Compound & Symmetry & Case & Theory & Remark & Result \\
\hline
orthorhombic HfSi₂ & Cmcm & vacancy-nitrogen pair (V(Hf)–Nᵢ) & PBEsol + defect scattering theory & not checked against measurements & residual resistivity in the dilute limit (averaged over directions) 73.2 μΩ cm per at.% \\
gaseous Ti(NEt2)4⁺ & - & doublet, cation of: tetrakis(diethylamido)titanium & ωB97X-D3(BJ) & - & zero-point energy 15.259 eV \\
interstitial H at the (110) twin boundary in monoclinic HfO2 & - & most stable site, charge +1, one solute atom per 1.15 nm² & r²SCAN & no finite-size charge correction & shortest H-O distance from the solute 0.97 Å; Bader charge of the H solute 0.57 e; Voronoi volume of the H solute 9.0 Å³ \\
Ti(N(CH3)2)2Cl2 adsorbed on Si/Ti-terminated C54-TiSi2(131) (axes a < b < c) & - & - & detailed balance with unit sticking on optB88-vdW//rev-vdW-DF2 & the same calculation in rev-vdW-DF2 missed its lab check on binding energies & log10 of the desorption rate constant in s⁻¹ (200 °C) -13.3; log10 of the desorption rate constant in s⁻¹ (300 °C) -7.3; log10 of the desorption rate constant in s⁻¹ (400 °C) -3.0 \\
bixbyite In2O3 & Ia-3 & Ge on In's site next to Zn on In's site, charge +1, spin 1/2, on the In site with 6 O at a mean 2.18 Å and the In site with 6 O at a mean 2.19 Å, about C1 symmetry, nucleus: Zn with 5 O at 2.04 to 2.19 Å, part of the defect, 2.19 Å from the atom with the most spin & r²SCAN on HSE06 geometries & a lower, rearranged state exists; the isotropic part lacks core polarization & isotropic ⁶⁷Zn hyperfine coupling a -44.2 MHz; axial ⁶⁷Zn hyperfine coupling b (A∥ = a + 2b) -5.32 MHz \\
ZrSiO₄ in the amorphous state & - & reaction Si-O + NH3 → Si-NH2 + H-O of one molecule with one Si-O bond, one scissile bond (1.64 Å, chosen for a low TS), attacked Si center bound to 4 O, leaving-group O to 1 Si and 2 Zr at 100° and 137° to the scissile bond & r²SCAN+rVV10 & not checked against measurements; a learned potential made the glass; other bonds change too; the search is unsure in glasses with a metal & energy of the molecule beside the bond before it reacts (relative to the free gas and the empty glass) -1.03 eV \\
amorphous In-Ga-O with In:Ga = 1:1 & - & O atom (bonded to 1 In and 2 Ga; to 1 In and 3 Ga without the defect; 2.14 Å from the defect) at an O vacancy holding two H (charge +2; as one H on metal and a hydroxyl; the missing O was bonded to 2 In and 2 Ga; nearest metals Ga at 2.0 Å, In at 2.3 Å, Ga at 2.3 Å, In at 3.0 Å and In at 3.3 Å) & LAK on r²SCAN geometries & such values missed their lab check; a learned potential made the glass & quadrupole coupling C_Q of ¹⁷O 3.88 MHz \\
iodine-passivated Si(100)-2×1 surface with one iodine atom on each dimer atom & - & etch step (*Si)2(*SiI)SiI + Cl2(g) → (*Si)2SiICl + *SiICl (Cl2 breaking the Si-Si dimer bond), A_cell = 1.18 nm² & r²SCAN+rVV10 & not checked against measurements; includes the strain of a crowded layer & adsorption energy before reaction (negative if bound) -0.24 eV; reaction energy (from the separated reactants to the product) 0.37 eV; reaction energy (from the separated reactants to the product, at the best site found) -0.27 eV \\
aqueous conversion of [Ce(H3SiO4)2(H2O)6]⁺ (square antiprismatic, doublet, ligand bound by 2 O, protonated at O ×6) to [Ce(H3SiO4)2(H2O)5]⁺ (capped trigonal prismatic, doublet, ligand bound by 2 O, protonated at O ×6) & - & balanced by liquid water; ligand, in any protonation state: silicate & r²SCAN-D4/SMD//B3LYP-D4 with no outer waters & not checked against measurements; Ce's f orbital was held fixed, which can move it by several kJ/mol & standard Gibbs energy change at 25 °C -1.9 kJ/mol \\
amorphous In-Ga-O with In:Ga = 1:5 & - & Ga atom (neighbours O at 1.90, 1.94, 1.95, 2.17 and 2.33 Å; H at 1.58 Å; nearest metal Ga at 2.96 Å; 1.58 Å from the defect) at an O vacancy holding one H (charge -1; as H on metal; the missing O was bonded to 4 Ga; nearest metals Ga at 1.4 Å, Ga at 1.8 Å, Ga at 2.3 Å, Ga at 2.5 Å and Ga at 3.3 Å) & LAK on r²SCAN geometries & such values missed their lab check; a learned potential made the glass; it may ionize in a larger cell; metals trap two of the electrons, and in HSE06 such forms are almost never as stable as charge +1 & quadrupole coupling C_Q of ⁷¹Ga -33.2 MHz; field-gradient asymmetry η 0.08 \\
zircon-type HfSiO₄ & - & nitrogen-fluorine pair (NO–FO), charge -1, spin 1/2, about Cs symmetry, nucleus: Si with 4 O at 1.64 to 1.68 Å and 1 Si at 2.64 Å, 2.64 Å from the atom with the most spin & HSE06 & this charge is never the stable one; the isotropic part lacks core polarization & isotropic ²⁹Si hyperfine coupling a -38.6 MHz; axial ²⁹Si hyperfine coupling b (A∥ = a + 2b) -11.7 MHz \\
H diffusion along the Σ13 (320)[001] symmetric tilt grain boundary in fcc Cu & - & - & r²SCAN & this method missed its lab check & segregation energy from its most stable site in bulk Cu (negative if bound) -0.26 eV \\
am-SiO₂ with a surface OH concentration of 4.1 per nm² & - & C atom (in C2H5OSi; bonded to 3 H and C) of the adsorbed product of the step O-H* + (O)2Si(OEt)2* → (O)3Si(OEt)* + EtOH (earlier: Si(OEt)4 binds at O-H and loses OEt as EtOH, then the grafted group loses OEt as EtOH to another O-H), 0.69 nm⁻² coverage & r²SCAN ΔSCF on r²SCAN+rVV10 geometries & not checked against measurements; one small patch, and a learned potential made the glass; the surface is metastable, as it has a lower form; the product may have lower forms & core-level C 1s binding-energy shift (relative to C bonded to 3 H and C in gaseous Si(OEt)4) -0.10 eV; initial-state part of the C 1s shift (relative to C bonded to 3 H and C in gaseous Si(OEt)4) 0.26 eV; final-state (screening) part of the C 1s shift (relative to C bonded to 3 H and C in gaseous Si(OEt)4) -0.36 eV \\
amorphous In-Ga-O with In:Ga = 1:2 & - & O atom (bonded to 2 In and 1 Ga; 2.91 Å from the defect) at interstitial H (charge -1; as a hydroxyl; nearest metals Ga at 2.5 Å, Ga at 2.6 Å, In at 2.7 Å, In at 3.2 Å and Ga at 3.2 Å) & LAK on r²SCAN geometries & such values missed their lab check; a learned potential made the glass; metals trap two of the electrons, and in HSE06 such forms are almost never as stable as charge +1 & quadrupole coupling C_Q of ¹⁷O 5.48 MHz \\
amorphous In-Ga-Zn oxide (In:Ga:Zn = 4:1:1) & - & O atom (bonded to 3 In and 1 Ga; 3.12 Å from the defect) at an O vacancy holding one H (charge +1; as H on metal; the missing O was bonded to 3 In; nearest metals In at 2.1 Å, In at 2.3 Å, In at 2.5 Å, In at 3.1 Å and In at 3.2 Å) & HSE06 on r²SCAN geometries & such values missed their lab check; a learned potential made the glass; the sign means little, as η is near 1 & quadrupole coupling C_Q of ¹⁷O -2.00 MHz \\
ZrCpCl adsorbed on Al-terminated D023-ZrAl3(110) & - & - & rev-vdW-DF2 & - & net Bader charge on the adsorbate 0.04 e; work function change on adsorption (one adsorbate per 1.47 nm²) -0.24 eV; highest harmonic wavenumber of the adsorbate 3157 cm-1 \\
CH₃O adsorbed on the (0001) face of ruthenium already covered with 1.3 cyclopentadienyl ligands per square nanometer & - & slab cell with a surface area of 1.59 nm² & rev-vdW-DF2 & - & shortest bond from adsorbate O to surface Ru 2.15 Å; C-H bond length within the adsorbate 1.10 Å; C-O bond length within the adsorbate 1.43 Å \\
amorphous oxide with a metal composition of In:Ga:Zn = 2:1:3 & - & O atom (bonded to 2 In and 2 Zn; 3.43 Å from the defect) at an O vacancy holding one H (charge +1; as H on metal; the missing O was bonded to 3 In; nearest metals In at 2.1 Å, In at 2.2 Å, In at 2.6 Å, Ga at 2.7 Å and Ga at 3.2 Å) & r²SCAN & not checked against measurements; a learned potential made the glass; without the cell's charged background, about 0.2 eV higher per unit of positive charge; with the core hole its sign may differ & initial-state O 1s binding-energy shift (relative to its element's mean in the defect-free film) 0.06 eV; initial-state O 1s binding-energy shift (relative to the same atom without the defect) 0.04 eV \\
bixbyite-type Y₂O₃(111) prehydroxylated with 3.1 OH/nm² in bridge sites, after uptake of 0.5 HCl/nm² & - & 1.94 nm² slab cell & r²SCAN+rVV10 & - & highest occupied level of the slab's upper half (relative to vacuum) -5.44 eV; lowest unoccupied level of the slab's upper half (relative to vacuum) -1.18 eV \\
romarchite (SnO) & - & yttrium-indium pair (YSn–InSn), charge 0, atom: In with 4 O at 2.33 to 2.36 Å, part of the defect & HSE06 ΔSCF on r²SCAN geometries & such values missed their lab check, which had only other elements & core-level In 3d binding-energy shift (relative to In on Sn's site at charge -1) 0.39 eV \\
amorphous oxide with a metal composition of In:Ga:Zn = 10:1:1 & - & O atom (bonded to 3 In and 1 Ga; 3.46 Å from the defect) at an O vacancy (charge 0; the missing O was bonded to 2 Ga and 1 Zn; nearest metals Ga at 1.5 Å, Ga at 1.7 Å, Zn at 2.1 Å, Ga at 3.2 Å and In at 3.5 Å) & r²SCAN & not checked against measurements; a learned potential made the glass; it may ionize in a larger cell; with the core hole its sign may differ & initial-state O 1s binding-energy shift (relative to its element's mean in the defect-free film) -0.05 eV; initial-state O 1s binding-energy shift (relative to the same atom without the defect) -0.10 eV \\
planar-constrained hexagonal h-AlN with 12.5% of the cations replaced by Be and 12.5% by Sn & - & fully relaxed, single Al₃₆Be₆Sn₆N₄₈ SQS & LDA & not checked against measurements & energy relative to the wurtzite phase 250.4 meV per formula unit \\
hexagonal GaN & - & gallium-boron pair (Gaᵢ–B(Ga)), charge 0, spin 1/2, about Cs symmetry, nucleus: Ga with 4 N at 1.97 to 2.01 Å, 2.5 Å from the atom with the most spin & HSE06 & the isotropic part lacks core polarization & isotropic ⁶⁹Ga hyperfine coupling a 27.3 MHz; axial ⁶⁹Ga hyperfine coupling b (A∥ = a + 2b) 4.61 MHz \\
AlSb (F-43m) at a substitutional Ge doping level of 5.4×10²⁰ cm⁻³ (Al-site dopant fraction x = 3.12%) & - & neutral dopants in a periodic supercell, lattice constants fixed at the undoped r2SCAN+rVV10 values, without SOC & r²SCAN & not checked against measurements & computed mean energy of the minority-spin impurity band in the gap (above the valence band edge) 1.19 eV; computed bottom of the minority-spin impurity band in the gap (above the valence band edge) 0.82 eV; computed top of the minority-spin impurity band in the gap (above the valence band edge) 1.30 eV; filling of the minority-spin impurity band in the gap 37 %; share on Ge of the minority-spin impurity band in the gap 20 %; share on Ge's neighbors of the minority-spin impurity band in the gap 48 % \\
beta-Ga₂O₃ & C2/m & carbon-beryllium pair (CO–BeGa), charge 0, spin 1/2, on the Ga site with 4 O at a mean 1.84 Å and the O site with 3 Ga at a mean 1.87 Å, about C1 symmetry, nucleus: Ga with 4 O at 1.83 to 1.87 Å, 4.75 Å from the atom with the most spin & HSE06 & this charge is never the stable one & quadrupole coupling eQVzz/h of ⁶⁹Ga 19.6 MHz; field-gradient asymmetry η 0.18; net spin on the atom (in its Voronoi cell) 0.002 electrons; net s spin on the atom (in its PAW sphere) 0.001 electrons; net p spin on the atom (in its PAW sphere) 0.002 electrons; net d spin on the atom (in its PAW sphere) 0.001 electrons \\
missing oxygen atom near the interface of o-Hf₀.₅Zr₀.₅O₂(100) on a-Al₂O₃ & - & 0.1 Å into the orthorhombic Hf0.5Zr0.5O2 from interface 2, at a site bonded to 1 Al + 1 Hf + 1 Zr & r²SCAN & one site in one model; the same calculation in HSE06 missed its lab check & effective correlation energy U (charge +1) -0.55 eV \\
gaseous La(iPr-fmd)2 & - & name: bis(N,N'-diisopropylformamidinato)lanthanum & G0W0@ωB97X-D3(BJ)//ωB97X-D3(BJ) & not checked against measurements & binding energy of occupied level 7 (counted from the highest, with levels of like energy grouped) 10.9 eV; binding energy of occupied level 8 (counted from the highest, with levels of like energy grouped) 11.5 eV; binding energy of occupied level 9 (counted from the highest, with levels of like energy grouped) 12.1 eV; binding energy of occupied level 10 (counted from the highest, with levels of like energy grouped) 12.2 eV; binding energy of occupied level 11 (counted from the highest, with levels of like energy grouped) 12.4 eV; binding energy of occupied level 12 (counted from the highest, with levels of like energy grouped) 12.7 eV \\
reaction Ni(tmeda)Cl2* → Ni(CH3N(CH2)CH2CH2N(CH3)CH3)Cl2* + H* on Ni/Si-terminated NiSi(111) precovered with 2.6 N(CH3)2 per nm² & - & 1.54 nm² cell, tmeda: tetramethylethylenediamine & harmonic transition-state theory on rev-vdW-DF2 & this method missed its lab check on clean surfaces' barriers; an adsorbed state may be short-lived; the barrier may be too low, as DFT didn't follow the whole path; may be too fast, as any rise to the separated fragments isn't counted & log10 of the forward rate constant in s⁻¹ (200 °C) 2.4; log10 of the forward rate constant in s⁻¹ (300 °C) 4.4; log10 of the forward rate constant in s⁻¹ (400 °C) 5.7 \\
lone Na ad-atom on Au(100) & - & - & transition-state theory on RPBE with r²SCAN+rVV10's prefactor & the same calculation in r2SCAN+rVV10 missed its lab check on barriers; the prefactor is assumed, and may be tenfold off & rate per path of exchange with a surface atom (25 °C) 100000 s⁻¹; rate per path of exchange with a surface atom (100 °C) 3.2e+06 s⁻¹; rate per path of exchange with a surface atom (250 °C) 1.6e+08 s⁻¹; rate per path of exchange with a surface atom (400 °C) 1.4e+09 s⁻¹ \\
amorphous Ga-Zn-O with Ga:Zn = 5:1 & - & O atom (neighbours Ga at 1.86 Å (which has 4 O), Ga at 1.89 Å (4 O), Ga at 1.93 Å (5 O); 2.45 Å from the defect) at interstitial H (charge -1; as H on metal; nearest metals Ga at 1.7 Å, Ga at 1.8 Å, Ga at 2.8 Å, Ga at 3.0 Å and Ga at 3.6 Å) & HSE06 ΔSCF on r²SCAN geometries & not checked against measurements; a learned potential made the glass; usually not the lowest form at this charge; includes a lasting rearrangement of the glass; without the cell's charged background, about 0.2 eV higher per unit of positive charge & core-level O 1s binding-energy shift (relative to its element's mean in the defect-free film) -0.37 eV \\
amorphous Ga-Zn-O with Ga:Zn = 1:2 & - & O atom (of a hydroxyl; neighbours Zn at 2.01 Å (which has 4 O), Zn at 2.04 Å (4 O), Zn at 2.05 Å (4 O); H at 0.969 Å; 0.97 Å from the defect) at interstitial H (charge +1; as a hydroxyl; nearest metals Zn at 2.4 Å, Zn at 2.5 Å, Zn at 2.6 Å, Zn at 3.2 Å and Zn at 3.2 Å) & LAK ΔSCF on r²SCAN geometries & a learned potential made the glass; without the cell's charged background, about 0.2 eV higher per unit of positive charge & core-level O 1s binding-energy shift (relative to its element's mean in the defect-free film) 1.89 eV \\
BN & F-43m & recoiling N atom, bonded to 4 B, 184-atom cell at 0 K, kicked about 3° off [100], 52° from pointing at a bonded neighbour, on a line that passes 0.2 Å from the N atom 3.6 Å ahead, one trajectory after a recoil of 29.7 eV & HSE06 on r²SCAN geometries & not checked against measurements & potential energy over the perfect crystal's (at the trajectory's highest frame) 24.70 eV \\